| Formula | Symmetry | Theory | Result |
|---|---|---|---|
| Fe2Cr3O8 | R3m | optB88-vdW | net moment 0.4 μB/atom |
| Lu3C2 | P-3m1 | r2SCAN+SOC | density of states within about 0.2 eV of the Fermi level 0.399 states/eV per atom |